[rev-vdW-DF2//r²SCAN+rVV10] amorphous SiO2 with 4.1×10¹⁴ OH/cm², butyltrihydroxysilane adsorbed, 1.45 nm² cell (remark: not checked against measurements; one patch of a glass that a learned potential made; the slab has a lower form): energy of molecular adsorption, with negative values meaning bound = -1.30 eV
[rev-vdW-DF2] elementary step CH3CH* → CH3* + CH* over (Ni,Si)-terminated NiSi(010) indexed with b < a < c (remark: not checked against measurements): reaction energy relative to isolated adsorbed species, without coadsorbate interactions = -0.12 eV
[rev-vdW-DF2//r²SCAN+rVV10] Ru(0001) with an adatom, reaction Ru(CO)4* → Ru(CO)4(g) at the added Ru atom (originally bonded to 3 Ru), 1.57 nm² cell (remark: not checked against measurements; a state may be metastable; its electronic state is in doubt): desorption energy of the volatile etch product = 3.53 eV
[r2SCAN] wurtzite AlN with Hf on 18.8% of the cation sites and compensating vacancies on 6.25% of the cation sites, stress-free, one quasi-random Al36Hf9N48 cell (remark: the same calculation in r2SCAN+rVV10 missed its lab check): electromechanical coupling factor kt² = 21.2 %